formula & case & theory & remark & initial-state Ga 1s core-level shift (CLS) from the mean Ga binding energy in the defect-free film [eV] & initial-state gallium 1s core-electron binding energy minus that of the same atom without the defect [eV] \\
\hline
amorphous InGaZnO4 (cooled at 3 K/ps) & Ga atom (bonded to 4 O; 2.85 Å from the defect) at interstitial H (charge -1; as H on metal; nearest metals Ga at 1.6 Å, Zn at 2.0 Å, Ga at 2.7 Å, Ga at 2.8 Å and Zn at 3.0 Å) & r²SCAN & not checked against measurements; a learned potential made the glass; usually not the lowest form at this charge; without the cell's charged background, about 0.2 eV higher per unit of positive charge; with the core hole its sign may differ & 0.02 & 0.01 \\